Simulation summary

Within r2SCAN, tetragonal Nb-Au-Sn compound Nb2AuSn (I4/mmm, No. 139) is found to have an average Bader volume of Nb of 15.8 Å3, an average Bader volume of Au of 22.1 Å3 and an average Bader volume of Sn of 19.4 Å3.
Y2Rh5Sb2 (P4/mmm) was studied in r2SCAN, where its bare intraband plasma frequency ħω_p equals 3.25 eV, its energy of the lowest-lying plasmon equals 12.80 eV, its −ε1/ε2 at 633 nm equals 0.14, its αs (opaque sample) equals 39 %, its fraction of daylight transmitted by a 10-nm-thick film equals 23 % and its width of the energy range where the principal components of Re ε differ in sign equals 0.00 eV.
Within r2SCAN+rVV10, rhombohedral indium hafnium iodide (In2HfI6) (R-3, No. 148) is found to have a K0 of 14 GPa.
Within r2SCAN, Fe4GaAl3 (Pmmm) is found to have a closest Fe–Fe contact distance of 2.61 angstrom, a nearest-neighbour Ga–Al distance of 2.61 angstrom and a nearest-neighbour Fe–Al distance of 2.62 angstrom.